[rev-vdW-DF2] FeSbSe (space group No. 14): total magnetic moment per atom = 0.0 μ_B/atom
[HSE06] Sr4HfO6 (strontium hafnium oxide) (space group No. 167): κph at room temperature along the most thermally conductive direction, from the BTE at the HSE06 level = 3.38 W/(m K)
[r2SCAN] ZnFeO4 (space group P2/c): cell volume per atom = 10 Å³/atom
[r2SCAN] CsKTiO3 (cesium potassium titanium oxide) (space group No. 15): cell volume per atom = 18 Å³/atom
[G0W0 from r²SCAN (with r²SCAN's spin-orbit coupling added)] Zn3V2O8 (space group Cmce): theoretical smallest direct gap from G0W0 with spin-orbit coupling = 4.77 eV, theoretical minimum direct gap minus fundamental gap from G0W0 with spin-orbit coupling = 0.06 eV
[r2SCAN] half-Heusler GePtTi (space group No. 216): formation energy = -1.0 eV per atom
[r2SCAN] γ-Ca2O4Si (space group No. 62): high-frequency dielectric constant = 2.82, frequency of the softest optical mode at the Brillouin-zone center = 77 cm⁻¹, ω_max(Γ) with LO–TO splitting = 1013 cm⁻¹
[r²SCAN+rVV10] β-MnS (space group No. 216): largest atom-resolved magnetic moment = 4.10 Bohr magnetons, μ0M = 0.00 T, magnetic energy difference ΔE = E_other − EFM (lowest-energy other order) = -208 meV per magnetic atom [experiment: ordered moment 5 μB (β, zinc blende, for Mn)]
[r2SCAN] RuAs3O7 (space group C2221): D_calc = 5.08 g/cm3, energy above the convex hull of competing phases = 192 meV per atom, cohesive energy = 4.21 eV per atom, density of states at the Fermi energy = 0.11 per eV per atom
[the Boltzmann equation for a metal (r²SCAN, scaled by Ziman's formula, with PBEsol's spin-orbit correction)] HfTaC2 (hafnium tantalum carbide) (space group No. 166): phonon-limited resistivity at 77 K from the Ziman formula (r2SCAN, including any spin-orbit correction) = 2.12 micro-ohm cm
[r2SCAN] V6AlGe (vanadium aluminum germanide) (space group No. 123), (111) face: surface energy σ = 2.4 J m-2
[G0W0 with spin-orbit coupling] B3 BeTe: theoretical bandgap = 2.8 eV [experiment: band gap 2.8 eV (indirect)]